Task: estimate the LDA on r2SCAN+rVV10 geometries result for an unsupported (001) slab of rutile TiO2 (space group P42/mnm) containing 10 cation layers (2×2 cell, with 4 H2O taken up on each face per 84 Å² cell) (remark: not checked against measurements; these methods wrongly put other TiO2 phases below rutile).
Answer: energy relative to the bulk rutile (P42/mnm) phase and free H2O at 0 K 61.2 meV per cation

Task: estimate the ωB97M-V/SMD//B3LYP-D4 result for the aqueous cleavage of the Si-N bond of Si(OH)2-NH in the ring Si(OH)2NH(SiH2NH)3 (a cluster model of silicon nitride) by F⁻ (3 further explicit waters, etchant at 1 mol/L, associative path) (remark: this method missed its lab check).
Answer: Gibbs energy of the reactant complex relative to the separated reactants (25 °C) 22.0 kJ/mol, Gibbs energy of the first transition state relative to the separated reactants (Si-F forms, 25 °C) 30.4 kJ/mol, Gibbs energy of the first intermediate relative to the separated reactants (adduct, 25 °C) 24.4 kJ/mol, Gibbs energy of the second transition state relative to the separated reactants (H transfer, 25 °C) 75.2 kJ/mol, Gibbs energy of the second intermediate relative to the separated reactants (adduct, 25 °C) 74.1 kJ/mol and Gibbs energy of the third intermediate relative to the separated reactants (adduct, 25 °C) 70.9 kJ/mol

Q: What does rev-vdW-DF2 give for Ru(cyclo[CH2CHCHCHCHCH])(PhEt) adsorbed on Ru(0001) (PhEt: ethylbenzene) (remark: this method missed its lab check)?
A: The formation energy (against Ru(s), CH4(g) and H2(g)) is 11.32 eV.

Task: estimate the PBE0-D3(BJ)/SMD//B3LYP-D4 result for the aqueous oxidation of the Si-P bond of SiH2(OH)-PH2 (a cluster model of phosphorus-doped silicon) by HO2⁻ (3 further explicit waters, etchant at 1 mol/L, multistep oxidation) (remark: this method missed its lab check).
Answer: Gibbs energy barrier at 25 °C (largest rise from the reactants or any minimum reached first) 41.8 kJ/mol and log10 of the Eyring rate per bond in s⁻¹ (25 °C, 1 mol/L of etchant) 5.5

Q: What does PBEsol on r2SCAN geometries give for the coherent twin boundary on (111) in InSb [F-43m] (a rotation twin)?
A: The step in an electron's potential energy across the fault (going towards the cation face) is -0.001 eV.

Task: estimate the rev-vdW-DF2 result for the elementary step CH3CHCH* → CH2CHCH* + H* on the Si-terminated (011) surface of MnP-type RhSi (axes b < a < c) (remark: not checked against measurements).
Answer: reaction energy (each species adsorbed separately) -0.10 eV

Q: What does transition-state theory on rev-vdW-DF2//r2SCAN+rVV10 give for the reaction Ru(tmm)(CO)3 → Ru(tmm)(CO)2* + CO* (Ru(tmm)(CO)3 = tricarbonyl(trimethylenemethane)ruthenium) on bare Pt(111) (1.07 nm² cell, gas at 10 Pa) (remark: this method missed its lab check on sticking probabilities; its electronic state is in doubt; the adsorbed molecule has a nearly broken bond)?
A: The log10 of the rate constant of the reaction from the adsorbed state in s⁻¹ (250 °C) is 10.6.

Q: What does optB88-vdW on rev-vdW-DF2 geometries give for an ordered monolayer of the thiol C6H6S (R-SH → RS* + ½ H2, R = phenyl) on clean W(110) (remark: this kind of calculation missed its lab check)?
A: The packing density with the lowest energy per molecule (out of 3.54, 4.04 and 4.72) is 3.54 molecules/nm².

Task: estimate the harmonic transition-state theory on rev-vdW-DF2 result for *CH2CC → *CHCC + *H over Mo(111) (remark: this method missed its lab check on barriers).
Answer: log10 of the forward rate constant in s⁻¹ (200 °C) 6.9, log10 of the forward rate constant in s⁻¹ (300 °C) 8.0, log10 of the forward rate constant in s⁻¹ (400 °C) 8.8 and log10 of the backward rate constant in s⁻¹ (300 °C, per site at unit coverages) 6.4

Task: estimate the optB88-vdW//rev-vdW-DF2 result for Mo(OH)* dissociation to MoO* + H* over the hexagonal MoSi2(10-11) surface with Si termination (remark: the same calculation in rev-vdW-DF2 missed its lab check).
Answer: activation barrier from the adsorbed reactant 0.94 eV

Task: estimate the one-shot HSE06 on r2SCAN+rVV10 orbitals and geometries result for a free-standing Hf0.5Zr0.5O2 slab (parent phase: polar orthorhombic Pca21, orientation: (100), cation layers: 6) (polar axis c, Hf and Zr in alternate planes, with 1 × (O replaced by NH) on each face per 26 Å² cell) (remark: not checked against measurements; sensitive to the arrangement of H; the k-mesh can miss a band edge).
Answer: electron affinity (from the bulk band edge, polarization's positive face) 1.77 eV and electron affinity (from the bulk band edge, polarization's negative face) 1.98 eV

Task: estimate the r2SCAN ΔSCF result for a vanadium atom occupying a Ga lattice site in monoclinic indium gallium zinc oxide (InGaZnO4) [P2/m] (Ga and Zn ordered in rows, charge +2, atom: Zn with 5 O at 1.96 to 2.27 Å, 3.4 Å from the defect) (remark: such values missed their lab check, which had only other elements).
Answer: core-level Zn 2p binding-energy shift (relative to the perfect crystal) 0.83 eV, initial-state part of the Zn 2p shift (relative to the perfect crystal) 0.92 eV and final-state (screening) part of the Zn 2p shift (relative to the perfect crystal) -0.09 eV

Q: What does harmonic transition-state theory on r2SCAN+rVV10//rev-vdW-DF2 give for the dissociation of adsorbed CH2N into adsorbed HCN and H on the Al/Ni-terminated NiAl(110) surface (remark: the same calculation in rev-vdW-DF2 missed its lab check on barriers)?
A: The log10 of the forward rate constant in s⁻¹ (200 °C) is 1.6, the log10 of the forward rate constant in s⁻¹ (300 °C) is 3.7, the log10 of the forward rate constant in s⁻¹ (400 °C) is 5.1 and the log10 of the backward rate constant in s⁻¹ (300 °C, per site at unit coverages) is 4.5.

Q: What does ωB97M-V/SMD//B3LYP-D4 give for the Si(OSiH3)(OH)F-OSiH3 cluster model of SiO2 at the second transition state of silicon–oxygen bond scission by HF2⁻ in aqueous medium (3 further explicit waters, etchant at 1 mol/L, associative path; at this point: Si-O breaks and H transfer)?
A: The Si-O Wiberg bond order (bond to the leaving group) is 0.20, the intrinsic atomic orbital charge on the central Si is 2.00 e and the intrinsic atomic orbital charge on the leaving O is -0.89 e.

Q: What does PBEsol ΔSCF on r2SCAN+rVV10 geometries give for a Cl atom (bonded to Ta) of intact adsorbed TaCl5 on bare Rh(111) (coverage 1.01 per nm²) (remark: not checked against measurements; a charge-transfer final state, so the main line may lie higher)?
A: The core-level Cl 2p3/2 binding-energy shift (relative to Cl bonded to Ta in gaseous TaCl5, 2.27 Å from its heavy neighbour, after adding the adsorbate-free surface's work function) is -3.12 eV.

Q: What does r2SCAN ΔSCF on r2SCAN+rVV10 geometries give for a surface C atom (bonded to 3 H, and to C of the adsorbate; 1.3 Å above the adsorbate-free surface's top heavy atom) beside reacted 3-hexyne (turned into C7H13 (with CH3 from the slab, on Si)) on non-crystalline SiO2 carrying 4.1 Si-CH3 terminations per nm² of surface (coverage 0.69 per nm²) (remark: its lab check passed, but had no case like this; one small patch, and a learned potential made the glass; other products may be lower)?
A: The core-level C 1s binding energy (from the vacuum level of the adsorbate-free surface, calibrated to one measured line) is 289.73 eV.

Task: estimate the ωB97M-V//ωB97X-D3(BJ) result for the gas-phase dissociation ZrCl(NH2)⁺ → ZrCl + NH2⁺ (remark: not checked against measurements; a ground state's spin is unsure).
Answer: dissociation energy at 0 K 9.06 eV

Task: estimate the HSE06 result for In on B's site next to a vacancy of B in BN [F-43m] (in the lowest form on its migration path) (remark: a rival form or path lies close; not checked against measurements).
Answer: relaxation volume (charge -3, Fermi level at the valence band top) 18.8 Å³ and relaxation volume (charge -3, Fermi level at the conduction band bottom) 17.2 Å³

Q: What does PBEsol + Landauer transport give for the Σ11 (554)/(-1-18)[1-10] asymmetric tilt grain boundary in bcc Ta (remark: the same calculation in r2SCAN missed its lab check)?
A: The specific resistance is 0.744 fΩ m², the mean electron reflection probability (incident from the (554) grain) is 56.6 %, the mean electron reflection probability (incident from the (-1-18) grain) is 57.6 % and the Landauer conductance per area is 0.7678 ×10¹⁵ S/m².

Q: What does r2SCAN-D4//PBE0-D3(BJ) give for the gas-phase reaction [BMe2(NH2)]2 → 2 BMe2(NH2) (remark: not checked against measurements)?
A: The dissociation enthalpy at 298 K is 41.7 kJ/mol.

Task: estimate the transition-state theory on rev-vdW-DF2//r2SCAN+rVV10 result for the reaction HfCp2Me2 → Hf(C5H5)2Me* + Me* (opening one of the surface's Si-Si bonds; HfCp2Me2 = bis(cyclopentadienyl)dimethylhafnium) on Si(100)-(2×1):H with one H per dimer atom (1.18 nm² cell, gas at 10 Pa) (remark: this method missed its lab check on sticking probabilities; a lower path may exist; with estimated vibrations).
Answer: log10 of the net rate per site in s⁻¹, ignoring competing reactions (150 °C) -21.5, log10 of the net rate per site in s⁻¹, ignoring competing reactions (250 °C) -17.8, log10 of the net rate per site in s⁻¹, ignoring competing reactions (350 °C) -15.3 and log10 of the net rate per site in s⁻¹, ignoring competing reactions (450 °C) -13.6

Q: What does optB86b-vdW give for a 3-layer stack of MoSi2N4 in AbBcBbA BcCaCcB CaAbAaC stacking (sites lettered from the bottom, anions in capitals) (remark: not checked against measurements)?
A: The valence band maximum relative to the vacuum above is -5.253 eV and the conduction band minimum relative to the vacuum above is -3.790 eV.

Task: estimate the ωB97M(2) with measured sublimation enthalpies result for the reaction IrCp(CO)2(g) + 5 NH3(g) → Ir(s) + 5 HCN(g) + 2 CO(g) + 15/2 H2(g) (remark: the same calculation in ωB97M-V missed its lab check).
Answer: reaction enthalpy at 298 K 9.60 eV

Q: What does r2SCAN+rVV10 give for an N atom (in H9NSi3; bonded to 3 Si, and to Mg of the surface) of reacted trisilylamine (rearranged) on clean MgO(100) (coverage 0.71 per nm²) (remark: other products may be lower)?
A: The shortest bond length N-Si is 1.70 Å, the longest bond length N-Si is 1.97 Å, the bond length N-Mg (to the surface) is 2.15 Å and the height above the adsorbate-free surface's top heavy atom is 2.1 Å.

Task: estimate the rev-vdW-DF2//PBE0-D3(BJ) result for the gas-phase reaction Co(Me-amd)2 → Co(CH3NC(CH3)N)(Me-amd) + CH3 (Me-amd: N,N'-dimethylacetamidinate) (remark: not checked against measurements; a ground state's spin is unsure).
Answer: reaction enthalpy at 298 K 225.5 kJ/mol

Task: estimate the r2SCAN-D4//ωB97X-D3(BJ) result for an intermediate of the gas-phase ligand exchange RhF6 + SiH2Cl2 → RhClF5 + SiH2ClF (quartet, whose only reacting bonds are the old Rh-F and the new Si-F, off the path) (remark: not checked against measurements).
Answer: enthalpy at 298 K relative to the separated reactants -9.8 kJ/mol

Task: estimate the rev-vdW-DF2//r2SCAN+rVV10 result for the removal of one surface atom as GeH3(g) on initially bare Ge(100), with buckled dimers (p(2×2)), after adsorbing 12.5 H per nm² (1.28 nm² cell) (remark: not checked against measurements; a rebuilt layer, which a real surface needn't reach; an upper bound).
Answer: removal energy (at the easiest site found, with any ligands taken from the surface) 2.69 eV

Task: estimate the r2SCAN result for a Pd interstitial (Pd_i) in gallium mononitride (GaN).
Answer: Bader charge of the Pd atom (defect charge +3) 0.62 e, Bader charge of the Pd atom (defect charge +2) 0.43 e, Bader charge of the Pd atom (defect charge +1) 0.04 e and Bader charge of the Pd atom (defect charge 0) -0.15 e

Q: What does HSE06 on r2SCAN geometries give for a Ga atom (bonded to 4 O; 2.51 Å from the defect) at interstitial H (charge -1; as H on metal; nearest metals Ga at 1.6 Å, Ga at 2.5 Å, Ga at 2.5 Å, In at 2.9 Å and Ga at 3.2 Å) in amorphous indium gallium oxide with an atomic In:Ga ratio of 1:1 (remark: such values missed their lab check; a learned potential made the glass; usually not the lowest form at this charge)?
A: The quadrupole coupling C_Q of ⁷¹Ga is -24.4 MHz.

Q: What does PBEsol ΔSCF on HSE06 geometries give for an O atom (bonded to 1 Si at 1.60 Å and 1 Zr at 1.97 Å with an angle of 144°; 0.4 Å into the amorphous SiO2 from the SiO2/ZrO2 interface nearest the channel's lower face) in a stack of ZrO2/SiO2 on Si(001) (remark: atoms' shifts narrowly missed their lab check; one small model of the interface; a final state kept from drawing electrons into an empty level)?
A: The core-level O 1s binding-energy shift (relative to the mean line inside the amorphous SiO2 on the channel's upper face) is -1.40 eV, the initial-state part of the O 1s shift (relative to the mean line inside the amorphous SiO2 on the channel's upper face) is -0.75 eV and the final-state (screening) part of the O 1s shift (relative to the mean line inside the amorphous SiO2 on the channel's upper face) is -0.65 eV.

Q: What does PBEsol give for orthorhombic CaSn [Cmcm] (r2SCAN structure, axes c < a < b)?
A: The mean Fermi velocity is 4.99 ×10⁵ m/s.

Q: What does r2SCAN+rVV10 give for the 9-cation-layer free-standing (110) slab of NaCl-type ZnO (Fm-3m) (bare) (remark: not checked against measurements; the k-mesh can miss a band edge)?
A: The electron affinity (from the bulk band edge, mean of both faces) is 4.03 eV.